Calculated properties

At the DFT-r2SCAN level, Al3PdIr2Zr2Hf (Amm2, orthorhombic) shows a bulk modulus of 169 GPa.
According to DFT-r2SCAN, La2YPt4Ge3 (P-4m2) has a nearest neighbours (Pt–Ge) of 2.48 Å, a nearest neighbours (Y–Pt) of 2.79 Å and a nearest neighbours (La–Ge) of 3.28 Å.